Computed values

DFT-r2SCAN gives Heusler FeCo2Ga (remark: doubtful: the average over energy may be far from the value at the Fermi level itself, and can even change the other way) a density of states within about 0.4 eV of the Fermi energy of 0.464 states/eV per atom and a DOS spin polarization near EF of -21.50 %.

DFT-HSE06 predicts that a substitutional nitrogen impurity at the oxygen site in In6O (R-3m) (1 out of 4) has a density of states within about 0.4 eV of the Fermi energy of 0.301 states/eV per atom.

revTPSS gives RuIrS4 (P21/c) a density of states within about 0.4 eV of the Fermi energy of 0.499 states/eV per atom.

DFT-r2SCAN gives a substitutional sulfur impurity at the phosphorus site in Ti2PBi (P6_3/mmc) (1 out of 8) a density of states within about 0.4 eV of the Fermi energy of 0.467 states/eV per atom.

DFT-PBEsol predicts that the neutral selenium vacancy in Ag3SeF2 (Immm) (simulation box of 30 atoms) has a density of states within about 0.4 eV of the Fermi energy of 0.201 states/eV per atom.

r2SCAN+SOC predicts that Y substituting for Hf in Hf2Ge (I4/mcm) (1 in 16) has a density of states within about 0.4 eV of the Fermi energy of 0.460 states/eV per atom.

r2SCAN+D3(BJ) predicts that 1T-titanium diselenide has a density of states within about 0.4 eV of the Fermi energy of 0.300 states/eV per atom.

r2SCAN-L predicts that Br substituting for Se in Pd5InSe (P4/mmm) (1 in 4) has a density of states within about 0.4 eV of the Fermi energy of 0.448 states/eV per atom.

vdW-DF3-opt2 predicts that BaMg2AgGe (I4mm) has a density of states within about 0.4 eV of the Fermi energy of 0.452 states/eV per atom.

r2SCAN+SOC gives a substitutional indium impurity at the tin site (site 3 of 3) in Ru5Sn7 (I4mm) (1 out of 21) a density of states within about 0.4 eV of the Fermi energy of 0.658 states/eV per atom.

rev-vdW-DF2 gives monoclinic tantalum ditelluride (C2/m) a density of states within about 0.4 eV of the Fermi energy of 0.410 states/eV per atom.

SG4 predicts that Au12ZnCu3 (Im-3m) has a density of states within about 0.4 eV of the Fermi energy of 0.282 states/eV per atom and a ΔE_mix vs. Pm-3m Au3Cu and Pm-3m Au3Zn of -3.026 meV/atom.